Simulation summary

crystal; space group; theory; permittivity at 633 nm (ε1); permittivity at 633 nm (ε2)
SrLaIn4; Imm2; r²SCAN; -2.3; 23